Simulation summary

We ran HISS on the (010) surface of La2S3 [C2/m] (6.3 Å film) and found that its calculated Eg^dir is 3.599 eV. When bulk La2S3 (γ, Th3P4-defect structure, I-43d) is measured, the optical gap is 2.9 eV.
When a Mg2CdZnO4(100) slab [#121] (7.1 Å film) is calculated with GGA-PBEsol (remark: doubtful: the gap is so narrow that the bands may be crossed or inverted), the calculated Eg^dir is 0.161 eV.
When a ZrNbNO3(100) slab [#4] (5.0 Å film) is calculated with HSE06 hybrid DFT, the calculated Eg^dir is 3.826 eV.
We ran WC on a Cd2ZnSeTe2(010) slab [#36] (7.6 Å film) and found that its calculated Eg^dir is 1.604 eV.
When a thin film exposing the (100) face of KLiS (about 13 Å thick, with Cs for the outermost K) is calculated with DFT-LDA, the calculated Eg^dir is 2.460 eV.
We ran HSE12 on a RbCa2Cl5(100) slab [#71] (10.5 Å film) and found that its calculated Eg^dir is 5.811 eV.
When a BaAgAsTe3(110) slab [#11] (7.8 Å film) is calculated with HSE06 hybrid DFT, the calculated Eg^dir is 1.459 eV.
When a NaO3Cl(110) slab [#198] (9.3 Å film) is calculated with HSE06 hybrid DFT, the calculated Eg^dir is 6.550 eV.
When a BaSr3S4(110) slab [#123] (12.2 Å film) is calculated with HISS, the calculated Eg^dir is 3.715 eV.
When the (110) surface of LiAlO2 [I41/amd] (9.6 Å film) is calculated with HSE06 hybrid DFT, the calculated Eg^dir is 5.291 eV.
When the (100) surface of In2TeS4 [I4/m] (10.9 Å film) is calculated with HSE06 hybrid DFT, the calculated Eg^dir is 2.488 eV.
When a sheet of CdSn2I6 [C2/m] (1 layer) is calculated with HSE06+D3, the calculated Eg^dir is 2.912 eV.
When the (101) facet of CuAlSe2 (copper aluminum diselenide) [#84] (16.7 Å film) is calculated with r2SCAN meta-GGA, the calculated Eg^dir is 2.458 eV. Measurements on bulk CuAlSe2 (chalcopyrite, I-42d) find a band gap of 2.7 eV (298 K).
When the (101) surface of RbIF [I4/mmm] (8.1 Å film) is calculated with HISS+SOC, the calculated Eg^dir is 2.915 eV.
We ran HISS on a Pb4CdS5(110) slab [#79] (6.5 Å film) and found that its calculated Eg^dir is 2.917 eV.
When a 2D sheet of InGa3Te2Se2 [#8] (2 layers) is calculated with rev-vdW-DF2, the calculated Eg^dir is 0.412 eV.